- LaRhNiSnSb in P4/nmm: LDA (remark: doubtful) N(E) within ~0.2 eV of E$_{F}$ 0.684 states/eV per atom
- TiCo in Cmcm, (001) surface, 6.0 Å film: HSE12 N(E) within ~0.2 eV of E$_{F}$ 0.328 states/eV per atom
- Ti2MoPd in Fm-3m: PBEsol N(E) within ~0.2 eV of E$_{F}$ 0.474 states/eV per atom, average band velocity magnitude at E$_{F}$ 3.738 10⁵ m/s
- W$_{2}$Cr, (101) film, about 12 Å thick ({310} on the underlying cubic axes), with Si for the outermost W: PBEsol N(E) within ~0.2 eV of E$_{F}$ 0.622 states/eV per atom